an O vacancy near the interface of amorphous Al2O3 on bixbyite In2O3(001), 4.0 Å into the amorphous Al2O3 from interface 1, at a site bonded to 3 Al by r²SCAN (remark: one site in one model; one charge is only metastable; the same calculation in HSE06 missed its lab check) -> transition level above valence band of bixbyite In2O3 (+1/0) 2.38 eV